Computed values

r²SCAN gives ScZrNi2 (Fm-3m) a D(E) averaged from about 0.4 eV below to about 0.4 eV above E_F of 0.837 states/eV per atom.
r²SCAN gives Zr3MgC2 (P6_3/mmc, hexagonal) a D(E) averaged from about 0.4 eV below to about 0.4 eV above E_F of 0.516 states/eV per atom.
GGA-PBEsol predicts that MoZr5Hf2C4N4 (Fmm2, orthorhombic) (dopants close together) has a D(E) averaged from about 0.4 eV below to about 0.4 eV above E_F of 0.276 states/eV per atom.
GGA-PBEsol gives a neutral missing Ge atom (V_Ge) (site 1 of 3) in Au3NiLa2Ge4 (P-4m2, tetragonal) (30-atom host supercell) a D(E) averaged from about 0.4 eV below to about 0.4 eV above E_F of 0.518 states/eV per atom.